At the PBE0-D3(BJ)//ωB97X-D3(BJ) level, the reaction SiF4(g) + SiH4(g) → SiH3SiF3(g) + HF(g) (remark: not checked against measurements) shows an activation enthalpy at 298 K relative to the separated reactants on the singlet surface of 266.5 kJ mol⁻¹. According to ωB97M(2)//PBE0-D3(BJ), the gas-phase reaction AsEt3 + HF → AsEt2F + C2H6 (remark: not checked against measurements; the barrier from the reactants' complex may be much higher) has a one-step barrier height in enthalpy at 298 K with respect to the free reactants of 203.9 kJ mol⁻¹. According to ωB97M-V//ωB97X-D3(BJ), the protonolysis reaction HfCl4(g) + H2O2(g) → Hf(OOH)Cl3(g) + HCl(g) (remark: this method missed its lab check on activation energies; the saddle lies below the separated products) has an activation enthalpy at 298 K relative to the separated reactants on the singlet surface of -5.9 kJ mol⁻¹. At the ωB97M-V//ωB97X-D3(BJ) level, the vapor-phase ligand metathesis of SiH(CH3)3 with AlCl3 giving SiHCl(CH3)2 and Al(CH3)Cl2 (remark: not checked against measurements) shows an activation enthalpy at 298 K relative to the separated reactants on the singlet surface of 102.5 kJ mol⁻¹. At the CCSD(T)//PBE0-D3(BJ) level, the gas-phase reaction TaF4(NEt2) → TaHF4 + EtN=CHMe (remark: not checked against measurements; the saddle lies below the separated products) shows a one-step activation enthalpy at 298 K of 171.3 kJ mol⁻¹. According to r²SCAN-D4//ωB97X-D3(BJ), the gas-phase reaction Mo(CO)5 + cyclo[NHSiH2NHSiH2] → MoH(cyclo[NSiH2NHSiH2])(CO)5 (second reactant: a molecular model of a silazane ring of two Si; surface modeled: silicon nitride) (remark: not checked against measurements; a structure keeps a stray imaginary mode) has an activation enthalpy at 298 K relative to the separated reactants on the singlet surface of 79.8 kJ mol⁻¹. At the CCSD(T)//PBE0-D3(BJ) level, the gas-phase reaction GeEt2 → GeHEt + C2H4 (remark: not checked against measurements; the saddle lies below the separated products) shows a one-step activation enthalpy at 298 K of 67.6 kJ mol⁻¹. At the r²SCAN-D4//PBE0-D3(BJ) level, the gas-phase reaction RuCp(dmpd) + NH3 → Ru(dmpd)(NH2) + CpH (dmpd: 2,4-dimethylpentadienyl) (remark: not checked against measurements; the saddle lies below the separated products; the barrier from the reactants' complex may be much higher) shows a one-step barrier height in enthalpy at 298 K with respect to the free reactants of 147.6 kJ mol⁻¹. According to ωB97M-V//ωB97X-D3(BJ), the gas-phase protolysis Rh(acac)(cod) + HCOOH → Rh(HCOO)(cod) + Hacac (Hacac: acetylacetone (enol), acac: acetylacetonate, cod: 1,5-cyclooctadiene) (remark: this method missed its lab check on activation energies; the saddle lies below the separated products) has an activation enthalpy at 298 K relative to the separated reactants on the singlet surface of -14.6 kJ mol⁻¹. According to r²SCAN+rVV10//PBE0-D3(BJ), the gas-phase reaction Ti(N(CH3)2)4 → TiH(N(CH3)2)3 + CH3NCH2 (remark: the same calculation in ωB97M-V missed its lab check on main-group barriers; the saddle lies below the separated products) has a ΔH‡(298 K), single step of 195.3 kJ mol⁻¹. According to ωB97M-V//PBE0-D3(BJ), the gas-phase reaction PI3 + NH3 → PI2(NH2) + HI (remark: not checked against measurements; the barrier from the reactants' complex may be much higher) has a one-step barrier height in enthalpy at 298 K with respect to the free reactants of 30.9 kJ mol⁻¹, a G_TS − ΣG(separated reactants) at 298 K and 1 bar, one step of 73 kJ mol⁻¹, a G_TS − ΣG(separated reactants) at 500 K and 1 bar, one step of 102 kJ mol⁻¹ and a G_TS − ΣG(separated reactants) at 700 K and 1 bar, one step of 131 kJ mol⁻¹. At the r²SCAN-D4//PBE0-D3(BJ) level, the gas-phase reaction Cu(hfac)2 + H2 → CuH(hfac) + Hhfac (hfac: hexafluoroacetylacetonato) (remark: not checked against measurements; the saddle lies below the separated products; oxidative addition wasn't searched) shows a one-step barrier height in enthalpy at 298 K with respect to the free reactants of 115.5 kJ mol⁻¹.